Computed values

formula	symmetry	theory	result
AgAsO8V2	P-3m1	r2SCAN	minimum V–O interatomic distance 1.60 Å; minimum As–O interatomic distance 1.81 Å; minimum Ag–O interatomic distance 2.57 Å
ScPt2	C2/m	r2SCAN	minimum Sc–Pt interatomic distance 2.75 Å; nearest-neighbour spacing d(Pt–Pt) 2.79 Å
C22H18CuN2O18Yb2	P-1	r²SCAN+rVV10	minimum H–O interatomic distance 0.98 Å; minimum H–C interatomic distance 1.08 Å; minimum C–O interatomic distance 1.24 Å; minimum N–C interatomic distance 1.33 Å; nearest-neighbour spacing d(C–C) 1.38 Å; minimum N–Cu interatomic distance 1.94 Å
Sb3SnZn2	Cc	r²SCAN+rVV10	minimum Zn–Sb interatomic distance 2.61 Å; minimum Sn–Sb interatomic distance 2.81 Å
ordered Cs0.5K1.5UTe3	C2/m	r²SCAN+rVV10	minimum U–Te interatomic distance 3.07 Å; minimum K–Te interatomic distance 3.34 Å; minimum Cs–Te interatomic distance 3.59 Å
Ba2InNRh	P4/mmm	r²SCAN+rVV10	minimum Rh–N interatomic distance 1.89 Å; minimum Ba–N interatomic distance 2.96 Å; minimum Ba–In interatomic distance 3.51 Å
LaPRh	P2_13	r2SCAN	minimum Rh–P interatomic distance 2.31 Å; minimum La–P interatomic distance 2.99 Å
Co3CrHf2	R-3m	r2SCAN	nearest-neighbour spacing d(Co–Co) 2.47 Å; minimum Cr–Co interatomic distance 2.47 Å; minimum Hf–Cr interatomic distance 2.89 Å
B9Cs4Se9	P-1	r²SCAN+rVV10	nearest-neighbour spacing d(B–B) 1.76 Å; minimum B–Se interatomic distance 1.90 Å; minimum Cs–Se interatomic distance 3.53 Å
F2In2O5Ra3	I4/mmm	r2SCAN	minimum In–O interatomic distance 2.10 Å; minimum In–F interatomic distance 2.60 Å; minimum Ra–O interatomic distance 2.74 Å
BaAgSn2	Cmcm	r2SCAN	minimum Ag–Sn interatomic distance 2.76 Å; minimum Ba–Ag interatomic distance 3.67 Å
In3IrMg3Pt2	P-62m	r2SCAN	minimum Ir–In interatomic distance 2.71 Å; minimum Pt–In interatomic distance 2.75 Å; minimum Mg–Pt interatomic distance 2.88 Å
Y3IrPdAl2Sn2	Amm2	r2SCAN	minimum Ir–Al interatomic distance 2.60 Å; minimum Y–Ir interatomic distance 2.67 Å; minimum Pd–Al interatomic distance 2.76 Å; minimum Pd–Sn interatomic distance 2.80 Å
CaCo2Zn9	I41/amd	r2SCAN	minimum Co–Zn interatomic distance 2.47 Å; minimum Ca–Zn interatomic distance 3.26 Å
Ni4SbSn3	Pmm2	r2SCAN	nearest-neighbour spacing d(Ni–Ni) 2.50 Å; minimum Ni–Sb interatomic distance 2.58 Å; minimum Ni–Sn interatomic distance 2.59 Å
C22H22O4	P-1	r²SCAN+rVV10	minimum C–H interatomic distance 1.08 Å; minimum C–O interatomic distance 1.22 Å; nearest-neighbour spacing d(C–C) 1.35 Å